DFT results

formula, case, theory, remark, ΔE‡ from the separately adsorbed reactants [eV]
protonation of adsorbed acac by H₂O* to form Hacac* and OH* on Ru(101̄1), "Hacac: acetylacetone (enol), acac: acetylacetonate", RPBE//rev-vdW-DF2, the saddle is mainly another motion than the bond's breaking, 0.60
surface reaction AlCl(ads) + H(ads) → Al(ads) + HCl(ads) on Rh(111), -, r2SCAN+rVV10//rev-vdW-DF2, the same calculation in rev-vdW-DF2 missed its lab check; the slab's lower magnetic state isn't used, 2.27
*CH₂CH + *O → *CH₂C + *OH on Mo(111), -, optB88-vdW//rev-vdW-DF2, the same calculation in rev-vdW-DF2 missed its lab check, 0.94
the reaction BCl* + H* → HCl* + B* on Ir(111), -, r2SCAN+rVV10//rev-vdW-DF2, "the same calculation in rev-vdW-DF2 missed its lab check; only an estimate, as no saddle converged", 2.02